First-principles data

We ran r²SCAN+rVV10 on an originally pristine β-phase Si3N4(10-10) surface that has adsorbed 4.5 HF per square nanometer (1.32 nm² cell) (remark: a rebuilt layer, which a real surface needn't reach; from a provisional projection) and found that its mean F-Si ICOHP (added F bonded to 1 Si) is -8.79 eV and its mean F-Si bond order ICOBI (added F bonded to 1 Si) is 0.65.
When Si(111) terminated with 1 ML H (one per top Si atom) and loaded with 1.7 HF/nm² (1.15 nm² cell) is calculated with r²SCAN+rVV10 (remark: a rebuilt layer, which a real surface needn't reach; from a provisional projection), the mean F-Si ICOHP (added F bonded to 1 Si) is -8.30 eV and the mean F-Si bond order ICOBI (added F bonded to 1 Si) is 0.67.